First-principles data

When Y2ScAuC [P4/mmm] is calculated with r2SCAN meta-GGA, the log moment slope with log volume is 17.9 and the hydrostatic bulk modulus is 92.9 GPa.
We ran r2SCAN meta-GGA on Cu2PtO4 [C2/m] and found that its log moment slope with log volume is 0.06 and its hydrostatic bulk modulus is 101 GPa.
We ran r2SCAN meta-GGA on Ba3SrIn2 [Pmc21] and found that its log moment slope with log volume is 3.28 and its hydrostatic bulk modulus is 16.0 GPa.
When MnNiIr2 [P4/mmm] is calculated with r2SCAN meta-GGA, the log moment slope with log volume is 0.99 and the hydrostatic bulk modulus is 262 GPa.